Simulation summary

With DFT-LDA, we obtain for the Ruddlesden-Popper phase Ca5Zr4O13 (stress-free, space group Cmc21, the ideal Ruddlesden-Popper cell's axes a ≤ b, single domain at 0 K and fixed strain) (remark: not checked against measurements) an effective dielectric constant along the c axis over a ±1 MV/cm field range of 29.1, a field-induced polarization at 1 MV/cm along the c axis of 2.49 μC/cm2 and an energy storage density at 1 MV/cm along c of 1.24 J/cm³.